DFT results

At the r2SCAN+rVV10 with HSE06 band edges level, a VTc(100) [Pm-3m]/Sr4As2O(001) [I4/mmm] stack (remark: this method failed a lab check: a barrier's change between two metals on one substrate) shows an electron Schottky barrier of 0.20 eV and a hole Schottky barrier of 1.54 eV.
At the r2SCAN+rVV10 with HSE06 band edges level, the Ge(110) [Fd-3m]/CdS(110) [F-43m] heterojunction (remark: this method missed its lab check) shows a conduction band discontinuity ΔEc (positive if higher in Ge) of 0.38 eV. When the interface of Ge with CdS is measured, the conduction band offset is 0 eV (in size, amorphous Ge on cleaved CdS, photoemission).